Q: What does r2SCAN meta-GGA give for CuSrN (space group Pnma)?
A: The bulk elastic modulus is 74 GPa.

Q: What does r2SCAN meta-GGA give for Sr4Ba3Ge13 (space group P21/m)?
A: The bulk elastic modulus is 47 GPa.

Task: estimate the r2SCAN meta-GGA result for Cd3Y4F18 (space group I-43m).
Answer: bulk elastic modulus 92 GPa

Q: What does r2SCAN meta-GGA give for LuSc2WRu4 (space group R-3m)?
A: The bulk elastic modulus is 183 GPa.

Task: estimate the r²SCAN+rVV10 result for W4V5Bi4TlO32 (space group P1).
Answer: bulk elastic modulus 78 GPa

Task: estimate the r²SCAN+D4 result for AsSeS (space group C2).
Answer: bulk elastic modulus 15 GPa

Q: What does r2SCAN meta-GGA give for GaRh4NbMg4 (space group Cmmm)?
A: The bulk elastic modulus is 98 GPa.

Q: What does r2SCAN meta-GGA give for CuInSi4P4 (space group P1)?
A: The bulk elastic modulus is 93 GPa.

Q: What does r2SCAN meta-GGA give for NaGdCd10O8S4 (space group P1)?
A: The bulk elastic modulus is 76 GPa.

Task: estimate the r²SCAN+rVV10 result for Zn3HgTe4 (space group P3m1).
Answer: bulk elastic modulus 49 GPa

Q: What does r²SCAN+rVV10 give for Pt8Cu3Ag5 (space group R-3m)?
A: The bulk elastic modulus is 204 GPa.

Task: estimate the r2SCAN meta-GGA result for BiRe2O6 (space group C2/c).
Answer: bulk elastic modulus 163 GPa

Task: estimate the r2SCAN meta-GGA result for HfInCuS3 (space group Cmcm).
Answer: bulk elastic modulus 43 GPa

Task: estimate the r²SCAN+rVV10 result for Al4SiS8 (space group F-43m).
Answer: bulk elastic modulus 73 GPa

Q: What does r²SCAN+rVV10 give for GaInTeSe (space group P63mc)?
A: The bulk elastic modulus is 27 GPa.

Q: What does r2SCAN meta-GGA give for In3Nb6C4 (space group P-6m2)?
A: The bulk elastic modulus is 174 GPa.

Task: estimate the r2SCAN meta-GGA result for Al3LaC3 (space group Pnma).
Answer: bulk elastic modulus 147 GPa

Q: What does r2SCAN meta-GGA give for Zn3Na4Se5 (space group Pnma)?
A: The bulk elastic modulus is 38 GPa.

Q: What does r2SCAN meta-GGA give for NbScGe (space group P4/nmm)?
A: The bulk elastic modulus is 120 GPa.

Q: What does r2SCAN meta-GGA give for Ru2LaSi2 (space group I4/mmm)?
A: The bulk elastic modulus is 126 GPa.

Q: What does r2SCAN meta-GGA give for Sc2HfC3 (space group Immm)?
A: The bulk elastic modulus is 185 GPa.

Task: estimate the r²SCAN+rVV10 result for GaAlAs2 (space group Pna21).
Answer: bulk elastic modulus 76 GPa

Q: What does r²SCAN+rVV10 give for Al23O7 (space group P3m1)?
A: The bulk elastic modulus is 119 GPa.

Q: What does r2SCAN meta-GGA give for BeB12H12 (space group P42/m)?
A: The bulk elastic modulus is 27 GPa.